First-principles data

| compound | case | theory | D(E) averaged from about 0.2 eV below to about 0.2 eV above E_F [states/eV per atom] | strain energy per atom [meV/atom] | uniaxial stress σ (positive in tension) [GPa] |
|---|---|---|---|---|---|
| WC-type niobium nitride | uniaxial [11-20] strain of -2% | r2SCAN+D3(BJ) | 0.081 | 7.463 | -11.50 |